First-principles data

SrWON<sub>2</sub> (space group P1, #1), vacant oxygen site, site 1a at 0.49 0.0 0.04 by DFT-HSE06 (remark: further charges may be stable) -> transition level (2+/0) above E<sub>v</sub> 1.21 eV, transition level (2+/0) below E<sub>c</sub> 0.20 eV